1. hexafluoroacetylacetone (enol) adsorbed on bare monoclinic HfO2(001), coverage 0.95 per nm², intact: r2SCAN+rVV10 (remark: the surface is metastable, as it has a lower form; at best metastable, as a reacted form is lower in r2SCAN+rVV10; a bond of the surface opens) shortest F_ads–Hf_surf bond distance 2.37 angstrom, shortest O_ads–Hf_surf bond distance 2.16 angstrom, shortest C_ads–O_surf bond distance 1.35 angstrom, shortest O-H···O hydrogen bond length, from the adsorbate's H to the acceptor 1.54 angstrom, largest change in carbon-oxygen bond length on adsorption 0.165 angstrom, largest change in d(C–C) from the free to the adsorbed molecule 0.133 angstrom
2. single magnesium atom on the (111) face of iridium: transition-state theory on r2SCAN+rVV10 (remark: this method missed its lab check on barriers; only a scale, as the barrier is under 3 kT) single-path hopping rate in the most favourable direction at 250 °C 1.8e+11 s⁻¹, single-path hopping rate in the most favourable direction at 400 °C 3.4e+11 s⁻¹
3. alpha-quartz silica [#154], C–Zr complex (C_O–Zr_Si), charge +1, spin 1/2, about C1 symmetry, nucleus: O with 2 Si at 1.60 to 1.61 Å, 3.12 Å from the atom with the most spin: HSE06 (remark: a lower, rearranged state exists) isotropic ¹⁷O hyperfine constant A_iso -4.58 MHz, uniaxial hyperfine constant b of the oxygen-17 nucleus (A∥ = a + 2b) -1.06 MHz, e²qQ/h for ¹⁷O -5.32 MHz, EFG asymmetry parameter η 0.18, spin density integrated over the atom's Voronoi cell 0.009 electrons, s contribution to the site's PAW-sphere spin magnetisation 0.001 electrons
4. HfZrO4 [Pc], Ag on Hf's site, net spin 1 μB at charge -2 and 0 μB at charge -3: HSE06 (remark: the host also self-traps holes; such values missed their lab check) 0 K emission peak width (FWHM) for capture of a VBM hole by the -3 charge state 0.52 eV